Q: What does GGA-PBEsol give for Pt₂CuGa (space group P4/mmm, no. 123)?
A: The E_form is -0.49 eV/atom.

Q: What does HSE give for Sn3PbSSe2Te (space group Pmm2)?
A: The E_form is -0.38 eV/atom.

Task: estimate the r²SCAN result for CsK₂YNb₂O₈ (space group P3̄m1, no. 164).
Answer: E_form -2.86 eV/atom

Task: estimate the SOGGA result for AgCuCdGeSe₂S₂ (space group C2, no. 5).
Answer: E_form -0.31 eV/atom

Task: estimate the r²SCAN+D3(BJ) result for CsKLi2O2 (space group Cm).
Answer: E_form -1.56 eV/atom

Q: What does TM give for AuSnAs (space group P3m1, no. 156)?
A: The E_form is -0.03 eV/atom.

Q: What does GGA-PBEsol give for In₂Ga₂AlN₅ (space group R3m, no. 160)?
A: The E_form is -0.43 eV/atom.

Task: estimate the MACE-MPA-0 (machine-learned potential) result for BeCaSSe (space group P3m1, no. 156).
Answer: E_form -1.06 eV/atom

Q: What does HSE give for AgAuSn (space group I4mm, no. 107)?
A: The E_form is -0.03 eV/atom.

Task: estimate the mBEEF result for RbKCdTe₂ (space group I4̄m2, no. 119).
Answer: E_form -0.80 eV/atom

Q: What does GGA-PBEsol give for Cd₂MgSeTe₂ (space group Imm2, no. 44)?
A: The E_form is -0.61 eV/atom.

Q: What does r²SCAN give for Zr₂VFe₃ (space group R3̄m, no. 166) (remark: doubtful)?
A: The E_form is -0.15 eV/atom.